Within MACE-MPA-0 (machine-learned potential), Lu₃AlO [Pm3̄m, no. 221] is found to have a mean atomic volume of 20 Å³/atom.
PtCoGa [C2/m, no. 12] was studied in TM, where its net spin moment equals 0.4 Bohr magnetons per atom.
TiTa₇ [P4/mmm, no. 123] (uniaxially strained by +1% along [001]) was studied in PBEsol, where its calculated band gap equals 0.0 eV.
La₃NbO₇ [Cmcm, no. 63] (strained +1.2% in shear between [001] and [100]) was studied in HSE06, where its mean NN distance equals 2.149 Å, its d_min(O–first shell) equals 1.980 Å and its maximum first-shell bond length around oxygen equals 2.438 Å.
LaIr₃B [Pm3̄m, no. 221] was studied in PBEsol, where its min. optical phonon freq. at Γ (imag. as negative) equals 58.18 cm⁻¹, its optical reflectance for 589 nm light equals 48.67 %, its optical constant n at 589 nm equals 4.150, its absorption index k at 589 nm equals 2.412, its optical constant n at 193 nm equals 1.540 and its absorption index k at 193 nm equals 2.626.
SrPtSn₂ [Cmcm, no. 63] was studied in AM05 (remark: doubtful: it includes the strain energy of another functional's geometry), where its heat of formation equals -0.7 eV/atom.
Within PBEsol, NdPd₂Sn₂ [I4/mmm, no. 139] (-3% [100] uniaxial strain, lateral dimensions fixed) (remark: doubtful) is found to have a density of electronic states g(E) within roughly 0.2 eV on either side of the Fermi level of 2.046 states/eV per atom and a spin polarization near EF of 68.11 %.
Within HSE06, CsCuAs [C2/m, no. 12] (under biaxial strain of -1.5% in the (100) plane, other dimensions fixed) (remark: doubtful: the k-mesh, or the interpolation on it, may be too coarse) is found to have an E_strain of 3.395 meV per atom and an average in-plane normal stress (+ tensile, − compressive) of -1.131 GPa.
Within LAK, PtSbS [P213] is found to have an optical reflectance for 589 nm light of 38.67 %, an optical constant n at 589 nm of 3.139, an absorption index k at 589 nm of 1.828, an optical constant n at 193 nm of 1.909 and an absorption index k at 193 nm of 1.849.
CoPt₂Ni [P4/mmm, no. 123] was studied in LDA, where its density of electronic states g(E) within roughly 0.2 eV on either side of the Fermi level equals 1.245 states/eV per atom, its Fermi-surface average of vF equals 3.245 10⁵ m/s, its spin polarization near EF equals -39.67 % and its highest spin magnetic moment among all atomic sites equals 1.785 μ_B.
Within mBEEF, CsNbO3 [R3m] (remark: doubtful) is found to have a directional harmonic mean hole mass ⟨1/mh*⟩⁻¹ of 2.803 m_e.
MnAl6Ge2 [P-62m] was studied in PBEsol, where its mean atomic volume equals 16 Å³/atom.
MgTiPt₄Ga₂ [Amm2, no. 38] (using the MgScPt₄Ga₂ cell parameters) was studied in PBEsol, where its density of electronic states g(E) within roughly 0.2 eV on either side of the Fermi level equals 0.398 states/eV per atom.
Within r2SCAN-L, Ti5Ni4Al [P4/mmm] (remark: doubtful: it includes the strain energy of another functional's geometry) is found to have a heat of formation of -0.3 eV/atom.
Within r2SCAN, TaCoSi [Pnma, no. 62] is found to have a density of electronic states g(E) within roughly 0.4 eV on either side of the Fermi level of 0.396 states/eV per atom.
La₆Pt₂Au [P3̄1m, no. 162] was studied in PET-OMat-S (machine-learned potential), where its mean atomic volume equals 36 Å³/atom.